With r2SCAN on HSE06 geometries, we obtain for the (Mg_Si–O_C) defect complex in 4H-silicon carbide (4H polytype, charge -1, spin 1/2, on the hexagonal site of C and the quasi-cubic site of Si, about Cs symmetry, nucleus: Si with 3 C at 1.84 Å, with the most spin) (remark: the isotropic part lacks core polarization) an isotropic hyperfine constant a(²⁹Si) of -138 MHz and a ²⁹Si dipolar hyperfine coupling T (A∥ = a_iso + 2T) of -51.5 MHz.